Computed values

## (101) face of α-cristobalite (SiO<sub>2</sub>) bearing 4.9 single silanols (≡Si–OH) per square nanometre, reaction O-ZnCl* + H2O → O-Zn(OH)* + HCl (co-reactant's ligand exchange; following O-H* + ZnCl2 → O-ZnCl* + HCl; the grafted Zn is bonded to one O and one OH of the surface), 1.63 nm² cell
transition-state theory on HSE06-D3(BJ)//r2SCAN+rVV10 results
remark: r2SCAN+rVV10 missed its lab check on barriers; the products lie above the transition state
log10 of the rate of crossing the barrier in s⁻¹ (from the gas at 1 Torr, per free site, 200 °C): -2.9
log10 of the rate of crossing the barrier in s⁻¹ (from the gas at 1 Torr, per free site, 300 °C): -2.1
log10 of the rate of crossing the barrier in s⁻¹ (from the gas at 1 Torr, per free site, 400 °C): -1.5
log10 of the rate constant of crossing the barrier in s⁻¹ (from the adsorbed state, 100 °C): -5.9
log10 of the rate constant of crossing the barrier in s⁻¹ (from the adsorbed state, 200 °C): -2.1
log10 of the rate constant of crossing the barrier in s⁻¹ (from the adsorbed state, 300 °C): 0.3

## clean Si(001)-(2×1), reaction GeH3CH3(g) → GeH2CH3* + H* (dissociative adsorption) at facing atoms of two dimer rows (bare Si and bare Si), 2.36 nm² cell
transition-state theory on HSE06-D3(BJ)//r2SCAN+rVV10 results
remark: r2SCAN+rVV10 missed its lab check on barriers; a state with two lone dangling bonds may have a lower, spin-polarized form; the saddle may be that of another motion
log10 of the rate of crossing the barrier in s⁻¹ (from the gas at 1 Torr, per free site, 1000 °C): 4.3

## H-covered AlN(0001) with a 2×2 N-adatom reconstruction, reaction GeH4(g) + H* → GeH3* + H2(g) (exchange with a surface group; the molecule's H atom bonds to the surface group's H atom, and the rest of the molecule stays on the surface) at a surface N adatom, 1.00 nm² cell
transition-state theory on ωB97M-V//r2SCAN+rVV10 results
remark: not checked against measurements
log10 of the rate of crossing the barrier in s⁻¹ (from the gas at 1 Torr, per free site, 1100 °C): -7.0
log10 of the rate of crossing the barrier in s⁻¹ (from the gas at 1 Torr, per free site, 1350 °C): -5.3
log10 of the rate of crossing the barrier in s⁻¹ (from the gas at 1 Torr, per free site, 1600 °C): -4.1

## monolayer MoS<sub>2</sub> with one in 16 top-layer S atoms missing, etch step CH3F(g) → CH3 (near the surface, with no covalent bond to it) + F (on 2 Mo) (CH3F breaking its C-F bond), 1.40 nm² cell
transition-state theory on HSE06-D3(BJ)//r2SCAN+rVV10 results
remark: not checked against measurements
log10 of the rate of crossing the barrier in s⁻¹ (from the gas at 1 Torr, per free site, 25 °C): -14.0
log10 of the rate of crossing the barrier in s⁻¹ (from the gas at 1 Torr, per free site, 250 °C): -6.6
log10 of the rate of crossing the barrier in s⁻¹ (from the gas at 1 Torr, per free site, 600 °C): -2.3
log10 of the rate constant of crossing the barrier in s⁻¹ (from the adsorbed state, 25 °C): -8.5
log10 of the rate constant of crossing the barrier in s⁻¹ (from the adsorbed state, 250 °C): 0.2

## H-terminated Si<sub>0.5</sub>Ge<sub>0.5</sub>(100)-(2×1) with one H per dimer atom, etch step (*Si)GeF3 + HF(g) → *SiH + GeF4(g) (HF breaking the last Ge-Si back bond; once the site has reacted with 2 HF), at the Ge that starts bonded to F at 1.73, F at 1.75, F at 1.75 and Si at 2.39 Å, whose 2.39 Å bond breaks, 1.22 nm² cell
transition-state theory on HSE06-D3(BJ)//r2SCAN+rVV10 results
remark: r2SCAN+rVV10 missed its lab check on barriers; one random arrangement of the alloy
log10 of the rate of crossing the barrier in s⁻¹ (from the gas at 1 Torr, per free site, 25 °C): -28.0
log10 of the rate of crossing the barrier in s⁻¹ (from the gas at 1 Torr, per free site, 250 °C): -14.8
log10 of the rate of crossing the barrier in s⁻¹ (from the gas at 1 Torr, per free site, 600 °C): -7.6
log10 of the rate constant of crossing the barrier in s⁻¹ (from the adsorbed state, 25 °C): -23.9
log10 of the rate constant of crossing the barrier in s⁻¹ (from the adsorbed state, 250 °C): -8.4
log10 of the rate constant of crossing the barrier in s⁻¹ (from the adsorbed state, 600 °C): -0.1

## H-terminated Ge(001)-(2×1), reaction Ga(CH3)3(g) + H* → Ga(CH3)2* + CH4(g) (exchange with a surface group; the two bonds swap partners) at a surface Ge atom, 2.56 nm² cell
transition-state theory on r2SCAN+rVV10 results
remark: not checked against measurements
log10 of the rate of crossing the barrier in s⁻¹ (from the gas at 1 Torr, per free site, 300 °C): -3.2
log10 of the rate of crossing the barrier in s⁻¹ (from the gas at 1 Torr, per free site, 400 °C): -2.5
log10 of the rate of crossing the barrier in s⁻¹ (from the gas at 1 Torr, per free site, 500 °C): -2.1
log10 of the rate constant of crossing the barrier in s⁻¹ (from the adsorbed state, 300 °C): 4.4
log10 of the rate constant of crossing the barrier in s⁻¹ (from the adsorbed state, 400 °C): 5.5
log10 of the rate constant of crossing the barrier in s⁻¹ (from the adsorbed state, 500 °C): 6.3

## bare InAs(110), etch step CH3Cl(g) → CH3 (on 1 As) + Cl (on 1 In) (CH3Cl breaking its C-Cl bond), 1.57 nm² cell
transition-state theory on RPBE//r2SCAN+rVV10 results
remark: not checked against measurements
log10 of the rate of crossing the barrier in s⁻¹ (from the gas at 1 Torr, per free site, 25 °C): -11.0
log10 of the rate of crossing the barrier in s⁻¹ (from the gas at 1 Torr, per free site, 250 °C): -5.3
log10 of the rate of crossing the barrier in s⁻¹ (from the gas at 1 Torr, per free site, 600 °C): -2.1

## β-Si<sub>3</sub>N<sub>4</sub>(0001), surface coverage 6.0 NH<sub>2</sub> nm⁻² and 6.0 NH nm⁻², reaction Ni(CO)4 → Ni(CO)3* + CO (neutral ligand's displacement), 1.50 nm² cell
transition-state theory on rev-vdW-DF2//r2SCAN+rVV10 results
remark: not checked against measurements
log10 of the rate of crossing the barrier in s⁻¹ (from the gas at 1 Torr, per free site, 100 °C): -7.9
log10 of the rate of crossing the barrier in s⁻¹ (from the gas at 1 Torr, per free site, 200 °C): -5.6
log10 of the rate of crossing the barrier in s⁻¹ (from the gas at 1 Torr, per free site, 300 °C): -4.0
log10 of the rate of crossing the barrier in s⁻¹ (from the gas at 1 Torr, per free site, 400 °C): -2.9
log10 of the rate constant of crossing the barrier in s⁻¹ (from the adsorbed state, 100 °C): -0.3
log10 of the rate constant of crossing the barrier in s⁻¹ (from the adsorbed state, 200 °C): 2.8